Q: What does r2SCAN+rVV10 give for triclinic C11H9Br3Cu2N2O2 (P-1)?
A: The saturation magnetic polarisation J_s is 0.066 T.

Task: estimate the r2SCAN+U result for tetragonal Rb2NaVOF5 (I4mm).
Answer: saturation magnetic polarisation J_s 0.078 T

Q: What does r2SCAN give for trigonal YbAl2C2 (P-3m1)?
A: The saturation magnetic polarisation J_s is 0.025 T and the spin polarisation at the Fermi level is -82 %.

Q: What does r2SCAN give for Rb2UNpN4 (P2/m)?
A: The saturation magnetic polarisation J_s is 0.24 T and the spin polarisation at the Fermi level is 100 %.

Task: estimate the r2SCAN+rVV10 result for Li2PbNpBr8 (P-1).
Answer: saturation magnetic polarisation J_s 0.093 T

Q: What does r2SCAN give for monoclinic Y4GaSb (C2/c)?
A: The saturation magnetic polarisation J_s is 0.17 T and the spin polarisation at the Fermi level is 22 %.

Task: estimate the r2SCAN+rVV10 result for Li2PuBr6 (P-31c).
Answer: saturation magnetic polarisation J_s 0.18 T

Q: What does r2SCAN give for Mn2Ni5Ge (Pbam)?
A: The saturation magnetic polarisation J_s is 1.29 T and the spin polarisation at the Fermi level is 0.0 %.

Q: What does r2SCAN+U give for trigonal LiCoRuF6 (P-31c)?
A: The saturation magnetic polarisation J_s is 0.48 T.

Q: What does r2SCAN give for monoclinic Rb3LiPu2O6 (C2/m)?
A: The saturation magnetic polarisation J_s is 0.45 T.

Task: estimate the r2SCAN result for Ni6IrCu (P4/mmm).
Answer: saturation magnetic polarisation J_s 0.66 T and spin polarisation at the Fermi level -56 %

Task: estimate the r2SCAN result for cubic Hf6InSn (Pm-3).
Answer: saturation magnetic polarisation J_s 0.052 T and spin polarisation at the Fermi level 18 %

Q: What does r2SCAN give for EuIrP (P213)?
A: The saturation magnetic polarisation J_s is 1.31 T and the spin polarisation at the Fermi level is 79 %.

Q: What does r2SCAN give for rhombohedral Hf2Co3Ni (R-3m)?
A: The saturation magnetic polarisation J_s is 0.46 T and the spin polarisation at the Fermi level is -33 %.

Q: What does r2SCAN+rVV10 give for trigonal BaHgPaCl6 (P-31c)?
A: The saturation magnetic polarisation J_s is 0.035 T.

Q: What does r2SCAN give for rhombohedral Ta2NbFe9 (R-3m)?
A: The saturation magnetic polarisation J_s is 1.31 T and the spin polarisation at the Fermi level is -25 %.